DFT results

PBEsol predicts that the neutral carbon self-interstitial in rhombohedral W4C3 (tungsten carbide) [R-3m, rhombohedral] (28-atom cell) has a density of states within about 0.4 eV of the Fermi energy of 0.475 states/eV per atom. HSE06 gives gold on the cobalt site (site 5 of 6) in hexagonal Ir-Co compound Ir3Co11 [P-6m2, hexagonal] (9.09% Au) a density of states within about 0.4 eV of the Fermi energy of 0.366 states/eV per atom, a spin polarization near E_F of -26.45 %, a cell spin magnetic moment of 22.57 μB and a highest spin moment of any atom of 2.370 μB. AM05 gives tetragonal Sr2CaPd3Sb4 (strontium calcium palladium antimonide) [P-4m2, tetragonal] a density of states within about 0.4 eV of the Fermi energy of 0.431 states/eV per atom. HISS gives arsenic on the tin site (site 2 of 2) in tetragonal Sc-Ru-Sn compound ScRu4Sn3 [I4/mmm, tetragonal] (1 in 12) a density of states within about 0.4 eV of the Fermi energy of 0.150 states/eV per atom. BLYP predicts that a neutral Sb interstitial in Ca3Cu2Mn2Sb4 [P-3m1] (33-atom cell) has a density of states within about 0.4 eV of the Fermi energy of 0.356 states/eV per atom, a spin polarization near E_F of 7.98 %, a cell spin magnetic moment of 1.23 μB and a highest spin moment of any atom of 3.492 μB. HISS gives a neutral gallium-site vacancy in tetragonal Sr-Ca-Ga compound SrCa2Ga2 [P4/mbm, tetragonal] (30-atom cell) a density of states within about 0.4 eV of the Fermi energy of 0.543 states/eV per atom. HSE06+D3(BJ) predicts that arsenic on the tellurium site (site 2 of 2) in rhombohedral Pt3Se4Te2 [R3, rhombohedral] (1 in 8) has a density of states within about 0.4 eV of the Fermi energy of 0.148 states/eV per atom. r²SCAN gives Hf3Zr3C2N4 [P3m1] a density of states within about 0.4 eV of the Fermi energy of 0.255 states/eV per atom. PBEsol predicts that a neutral gallium-site vacancy (5-fold site) in tetragonal Sr-Au-Ga compound SrAu2Ga2 [P4/nmm, tetragonal] (30-atom cell) has a density of states within about 0.4 eV of the Fermi energy of 0.448 states/eV per atom. LDA predicts that a neutral iridium-site vacancy in hexagonal IrB3 (iridium boride) [P6_3/mmc, hexagonal] (32-atom cell) has a density of states within about 0.4 eV of the Fermi energy of 0.320 states/eV per atom. r²SCAN predicts that a neutral Ti vacancy (site 1 of 5) in Ti12AgIn3 [P4/mmm] (32-atom cell) has a density of states within about 0.4 eV of the Fermi energy of 1.247 states/eV per atom. r2SCAN+SOC gives a neutral Ga vacancy (next to 2 As and 2 Sb) in In3Ga3AsSb5 [Cm] (36-atom cell) a density of states within about 0.4 eV of the Fermi energy of 0.278 states/eV per atom. PBEsol predicts that hafnium on the ruthenium site in CsCl-type VRu (25% Hf) has a density of states within about 0.4 eV of the Fermi energy of 0.813 states/eV per atom. LDA gives a neutral barium-site vacancy in rhombohedral BaZrP2 (barium zirconium phosphide) [R-3m, rhombohedral] (28-atom cell) a density of states within about 0.4 eV of the Fermi energy of 0.373 states/eV per atom. LDA gives hexagonal Ti-Ir-Ni-Ga compound Ti3Ir2NiGa3 [P-62m, hexagonal] a density of states within about 0.4 eV of the Fermi energy of 0.497 states/eV per atom. PBEsol predicts that monoclinic Ir-Ru-Ni compound IrRu4Ni3 [P2/m, monoclinic] has a density of states within about 0.4 eV of the Fermi energy of 1.308 states/eV per atom. r²SCAN gives Y substituting for Lu in LuPdSn [P31m] (1 in 9) a density of states within about 0.4 eV of the Fermi energy of 0.383 states/eV per atom. PBEsol predicts that trigonal ScCoP (scandium cobalt phosphide) [P31m, trigonal] has a density of states within about 0.4 eV of the Fermi energy of 0.632 states/eV per atom, a spin polarization near E_F of 2.51 % and a highest spin moment of any atom of 0.297 μB. MS-B86bl predicts that trigonal ordered HfTa0.5Nb1.5N3 [P3m1, trigonal] has a density of states within about 0.4 eV of the Fermi energy of 0.263 states/eV per atom. r2SCAN-L gives lithium on the zinc site (site 3 of 3) in tetragonal Sc-Au-Zn compound Sc4AuZn3 [P4/mmm, tetragonal] (1 in 12) a density of states within about 0.4 eV of the Fermi energy of 0.785 states/eV per atom. HSE06 predicts that antimony on the germanium site (site 2 of 2) in tetragonal Y8Ge5S [I-4, tetragonal] (1 in 10) (remark: doubtful: the cells may differ in a second way, such as a distortion that only some of them made, so their differences needn't come from the stated change) has a density of states within about 0.4 eV of the Fermi energy of 0.561 states/eV per atom. r2SCAN+D3(BJ) gives 1T''-VTe2 [C2/m, monoclinic] a density of states within about 0.4 eV of the Fermi energy of 0.602 states/eV per atom. PBEsol predicts that neutral hydrogen at an interstitial site in orthorhombic W3B (tungsten boride) [Cmcm, orthorhombic] (24-atom cell) has a density of states within about 0.4 eV of the Fermi energy of 0.493 states/eV per atom. r2SCAN+rVV10 gives silicon on the carbon site in hexagonal TiMnGaC (titanium manganese gallium carbide) [P-6m2, hexagonal] (1 in 8) a density of states within about 0.4 eV of the Fermi energy of 0.497 states/eV per atom, a spin polarization near E_F of 6.68 %, a cell spin magnetic moment of 17.42 μB and a highest spin moment of any atom of 2.983 μB.